formula; symmetry; system; method; result
NbWTiVO8; Cm; -; LDA; "density of states within about 0.4 eV of the Fermi energy 0.443 states/eV per atom; spin polarization P close to the Fermi level 26.52 %; maximum spin magnetic moment on a single atom 0.995 μB"
PtSSe; -; nanosheet, +1.5% equibiaxial in-plane strain; BLYP; ionization energy 5.67 eV